DFT results

Q: What does r2SCAN+rVV10 give for lead fluoride (110) covered by antimony(0001)?
A: The interfacial separation is 3.33 Å.

Q: What does r2SCAN+rVV10 give for strontium fluoride (111) covered by antimony(0001)?
A: The interfacial separation is 2.90 Å.

Q: What does r2SCAN+rVV10 give for monolayer ZrNCl on Sb(01-12)?
A: The interfacial spacing is 3.378 Å and the sheet-induced vacuum level shift is 0.573 eV.

Q: What does r2SCAN+rVV10 give for Nb(110) on LiAlO2(100) (γ-LiAlO2 structure)?
A: The interfacial separation is 2.03 Å.

Q: What does r2SCAN+rVV10 give for single-layer arsenene/antimony(01$\bar{1}$2)?
A: The interfacial spacing is 3.234 Å.

Q: What does r2SCAN+rVV10 give for barium oxide (001) covered by lead(111)?
A: The interfacial separation is 3.17 Å.

Q: What does r2SCAN+rVV10 give for quartz-structured silica(0001) covered by zinc(0001)?
A: The interfacial separation is 3.33 Å.

Q: What does r2SCAN+rVV10 give for potassium chloride (001) covered by yttrium(0001)?
A: The interfacial separation is 3.24 Å.

Q: What does r2SCAN+rVV10 give for boron oxide (01$\bar{1}$1) covered by tin(100)?
A: The interfacial separation is 3.00 Å.

Q: What does r2SCAN+rVV10 give for lanthanum oxychloride (001) covered by lead(001)?
A: The interfacial separation is 3.34 Å.

Task: estimate the r2SCAN+rVV10 result for La(111) on Hf-ended HfB2(0001) (aluminium diboride structure) (remark: the work of adhesion missed its lab check).
Answer: interfacial separation 3.02 Å

Task: estimate the r2SCAN+rVV10 result for lithium aluminate (100) covered by rhenium(0001).
Answer: interfacial separation 2.09 Å